First-principles data

compound, symmetry, case, measured, theory, remark, result
delta′-NbN, No. 194, "(10-10) surface, 10.3 Å film", -, r²SCAN+rVV10, -, surface energy γ 2.82 J/m²
Ni2Pt4Si3, No. 38, -, -, MACE-MPA-0 (machine-learned potential), -, bulk elastic modulus 173 GPa
c-Si, -, "(111) surface, 15.7 Å film, hydrogen-capped", -, rSCAN, doubtful: it includes the strain energy of another functional's geometry, surface energy referenced to the bulk and molecular H2 0.101 J/m²
Cu4Al3, No. 166, "germanium incorporated on the aluminum sublattice (next to 9 Al and 3 Cu), 8.33% Ge", -, DFT (PBEsol), -, unit cell dimension a 2.675 Å; length of lattice vector c 44.92 Å; avg. dopant–NN distance (12 neighbors) 2.720 Å; relative change in mean atomic volume 0.153 %
Au, -, "(111)-oriented slab, about 7 Å thick, with Pt for the outermost Au", -, DFT (PBE), -, "near-Fermi-level density of states (DOS, window half-width ≈ 0.2 eV) 1.353 states/eV per atom"
Mg2Cd2SeTe3, Amm2, "Bi substituting for Se, 1 in 4", -, DFT-LDA, doubtful, total magnetic moment per cell 0.296 μB; largest on-site spin moment 0.127 μB
Ti5CoIn2N2, No. 139, -, -, DFT (PBEsol), not the ground state, volume per atom 13.7 Å3/atom
Li3Mo2AlO6, No. 12, "(100) surface, 13.5 Å film", -, DFT (PBE), doubtful: it includes the strain energy of another functional's geometry, surface energy γ 2.23 J/m²
HfSn3Se8, P2/m, "S substituting for Se (site 3 of 4), 1 in 16", -, DFT (PBE), doubtful: it includes the strain energy of another functional's geometry, energy of substitution -0.01 eV
TiReSi, No. 189, "(10-10) surface, 13.7 Å film", -, DFT (PBE), -, "near-Fermi-level density of states (DOS, window half-width ≈ 0.2 eV) 0.567 states/eV per atom"
InGaS2, No. 160, "ultrathin sheet, 3 layers", -, PBE+D3(BJ), doubtful, VBM depth below vacuum 6.26 eV
WMoO6, Pm, "sheet, 2 layers", -, rVV10, doubtful, VBM depth below vacuum 8.85 eV
ZrPtGe2, No. 31, "(100) surface, 4.1 Å film", -, DFT (r2SCAN), -, "near-Fermi-level density of states (DOS, window half-width ≈ 0.2 eV) 0.406 states/eV per atom"
HfTiO4, No. 51, "(100) surface, 7.8 Å film", -, DFT (PBEsol), -, nearest-neighbor distance averaged over all atoms 1.915 Å; film thickness measured between the outermost atomic centers 6.420 Å; minimum atomic pair distance r_min 1.788 Å
AlInGa2P4, No. 121, "neutral gallium on the indium site, 32-atom cell", -, DFT (PBEsol), -, average outward displacement of the defect's nearest neighbors -0.130 Å; greatest distance moved by any host atom 0.132 Å
Ba2TiZrO6, No. 123, -, -, DFT (PBEsol), doubtful, average electron effective mass 0.67 m_0
ScAlN2, No. 12, -, -, DFT (PBEsol), doubtful: it includes the strain energy of another functional's geometry, formation energy from the elements -1.65 eV/atom
RbLaF4, R-3m, "(11-20) surface, 6.2 Å film", -, DFT-LDA, -, calculated band-gap energy 5.72 eV
GaAlN2, No. 160, "(11-20) surface, 7.8 Å film", -, DFT (PBEsol), -, surface energy γ 2.18 J/m²
L12 Pd3Au, Pm-3m, "(111) surface, 6.8 Å film", -, DFT (PBE), -, E_vac − E_F 5.38 eV
Cu, No. 225, "(001) surface, 10.7 Å film", Cu (Fm-3m): mean surface energy = 1.72 J/m² (solid at melting point), DFT (PBE), doubtful: it includes the strain energy of another functional's geometry, surface energy γ 1.48 J/m²
CaMgF4, No. 109, "gold incorporated on the calcium sublattice, 1 in 4", -, PBE+D3, -, calculated maximum bandgap in the neighbourhood of the Fermi energy 2.377 eV; calculated HOMO-LUMO energy gap ΔE_HL 0.556 eV
InGaS3, Cm, "(010) surface, 7.6 Å film", -, PET-OMAD-S (machine-learned potential), -, surface energy γ 0.23 J/m²
SnGeSeTe, R3m, "(010) surface, 4.2 Å film", -, PW91, -, VBM depth below vacuum 4.82 eV